Calculated properties

Crystal  Symmetry  Case  Functional  Result
HfZrCo2Cd  C2  -  PBEsol+DMFT  largest persistent d-electron local moment in the paramagnet 0.213 μB; largest instantaneous d-electron local moment 1.439 μB; quasiparticle mass enhancement 1.270
gamma-molybdenum monocarbide  -  (101̄0) plane strained biaxially by +3%, remaining dimensions unchanged  PBEsol+DMFT  largest persistent d-electron local moment in the paramagnet 0.059 μB; largest instantaneous d-electron local moment 1.715 μB; quasiparticle mass enhancement 1.068
Nb₂AlN  R3̄m  -  PBEsol+DMFT  largest persistent d-electron local moment in the paramagnet 0.119 μB; largest instantaneous d-electron local moment 1.693 μB; quasiparticle mass enhancement 1.115
WC-type niobium mononitride  P6̄m2  +1.2% [112̄0]/[0001] shear strain  PBEsol+DMFT  largest persistent d-electron local moment in the paramagnet 0.000 μB; largest instantaneous d-electron local moment 1.568 μB